Calculated properties

compound & space group & case & theory & remark & substitution energy [eV] \\
\hline
Ga3Sc9O2 & #164 & Al_{Ga} defect (site 2 of 2), sublattice concentration 1/6 & PET-MAD-S 1.6 (machine-learned potential) & - & 0.29 \\
Al5InSb6 & #156 & Pb_{In} defect, sublattice concentration 1/4 & SevenNet-l3i5 (machine-learned potential) & - & 0.44 \\
TiHf2SSe5 & #8 & Br_{Se} defect (site 5 of 5), sublattice concentration 1/15 & SevenNet-0 (machine-learned potential) & doubtful: it includes the strain energy of another functional's geometry & -0.44 \\
HgEuGeSe4 & #40 & Al_{Ge} defect, sublattice concentration 1/4 & DFT (PBEsol) & - & -1.61 \\
InSbSe2 & R-3m & P substituting for Se, 1 in 14 & HSE06 hybrid DFT & doubtful: it includes the strain energy of another functional's geometry & 0.85 \\
CoTa2 & #140 & Cd_{Co} defect, sublattice concentration 1/8 & r2SCAN meta-GGA & - & 2.68 \\
Ba3La4O9 & R3 & Sc substituting for La (site 4 of 4), 1 in 8 & r2SCAN meta-GGA & - & -0.95 \\
IrGe4 & P3121 & Fe substituting for Ir, 1 in 6 & DFT (PBEsol) & - & 0.81 \\